Computed values

Task: estimate the DFT (r2SCAN) result for a fluorine atom occupying an oxygen lattice site paired with a lithium atom occupying a zinc lattice site (F_O–Li_Zn) in B4 ZnO (charge state 0).
Answer: QTAIM charge of a single O atom 2.4 Å away from the defect centre -1.30 e, average net Bader charge of 2 oxygen atoms at a distance of 2.5 Å from the defect centre -1.30 e, average net Bader charge of 3 zinc atoms at a distance of 2.7 Å from the defect centre 1.29 e, average net Bader charge of 2 zinc atoms at a distance of 3.3 Å from the defect centre 1.27 e, average net Bader charge of 2 zinc atoms at a distance of 3.8 Å from the defect centre 1.27 e and average net Bader charge of 2 oxygen atoms at a distance of 3.8 Å from the defect centre -1.27 e

Q: What does rev-vdW-DF2//r2SCAN+rVV10 give for the reaction GeH3SiH3(g) → GeH3* + SiH3* (dissociative adsorption; the two halves go to opposite ends of two neighbouring dimers) at whichever two nearby dimer atoms give the lowest path (bare Si and bare Si) on clean Si(001) 2×1 (2.36 nm² simulation cell) (remark: not checked against measurements; other bonds change too)?
A: The energy of the product relative to the separated reactants is -3.08 eV.

Task: estimate the PBE0-D3(BJ)//ωB97X-D3(BJ) result for gaseous SiHClBr (name: bromochlorosilyl radical).
Answer: adiabatic ionisation energy 7.80 eV

Task: estimate the rev-vdW-DF2//r2SCAN+rVV10 result for the ligand transfer F* + Hhfac → hfac* + HF, which hands hfac to a top Hf atom (originally bonded to 5 F and 3 O) on fluorinated m-HfO2(-111) with 18.3 F/nm² (in-plane supercell area: 1.31 nm2) (remark: r2SCAN+rVV10 missed its lab check on barriers; includes a rearrangement after desorption; the barrier may be largely the molecule's release from another site; the starting site has a lower form; the surface is metastable, as it has a lower form).
Answer: highest overall barrier between any state and a later state, with the desorption step counted 1.17 eV